First-principles data

PET-OMat-S (machine-learned potential) run on As1 Ba1 Co2 O8 P1 (space group No. 146), (0001) biaxial strain, ε = -1% finished: strain energy E_s = 1.548 meV per atom, half-trace of the in-plane stress tensor (compression negative) = -1.930 GPa
rev-vdW-DF2 run on Al1 Au2 B1 C2 (space group No. 187) finished: N(E) within ~0.2 eV of E_F = 0.256 states/eV per atom
PBEsol run on monoclinic Gd2O3, (001) biaxial strain, ε = -3.6% finished: largest on-site spin moment = 6.779 Bohr magnetons, strain energy E_s = 34.72 meV per atom, half-trace of the in-plane stress tensor (compression negative) = -11.05 GPa
LDA run on ordered Mg0.5Zn0.5O (space group No. 115) finished: volume per atom = 11.6 Å^3/atom
HSE06@PBE run on Ba1 Cs1 I3 (space group No. 221) finished: calculated electronic band gap = 4.37 eV
PET-MAD-S 1.6 (machine-learned potential) run on Th1 Zn2 (space group No. 191) finished: VRH shear modulus G = 34.77 GPa, VRH-averaged elastic modulus E = 88.92 GPa, elastic stiffness constant C11 = 137.6 GPa, elastic stiffness constant C12 = 40.96 GPa, elastic stiffness constant C13 = 50.59 GPa, elastic stiffness constant C33 = 70.90 GPa
LDA run on Ca2 O6 Sn1 Ti1 (space group No. 25) (remark: doubtful: it includes the strain energy of another functional's geometry) finished: formation enthalpy = -2.99 eV/atom
PBE+rVV10L run on Na2PbO2 (space group C2/c), on the lattice of Ag2PbO2 finished: calculated direct band gap = 1.680 eV
PET-OMAD-S (machine-learned potential) run on wurtzite AlN finished: frequency of the lowest Γ-point optical mode (negative values denote imaginary frequencies) = 224.3 cm-1
PBE run on Al2 N5 Sc1 Y2 (space group No. 160) finished: electron effective mass m* = 0.30 mₑ
SevenNet-0 (machine-learned potential) run on In3Ga2P3As2 (space group R3m), at 2 GPa finished: volume per atom = 24.5 Å^3/atom
SCAN run on VHf (space group Pm-3m) (remark: not the ground state; doubtful) finished: volume per atom = 18.4 Å^3/atom
PET-MAD-S 1.6 (machine-learned potential) run on AgInAsCl (space group P3m1), +2% biaxial strain in the (0001) plane finished: strain energy E_s = 5.265 meV per atom, half-trace of the in-plane stress tensor (compression negative) = 1.493 GPa
r2SCAN+rVV10 run on Al5 As6 Ga2 In1 Sb2 (space group No. 6), +2% uniaxial deformation along [010], cell otherwise fixed finished: reciprocal of the direction-averaged inverse hole effective mass = 0.309 mₑ
PBEsol run on Al5 Ni1 Ti2 (space group No. 3) finished: minimum first-shell coordination distance d_min of Ti = 2.655 Å, longest Ti–X distance (X = first-shell neighbor) = 2.880 Å
PBE run on TaNb2TiCo8 (space group P3m1), +1.5% uniaxial strain along [0001] finished: total magnetic moment per atom = 0.32 Bohr magnetons per atom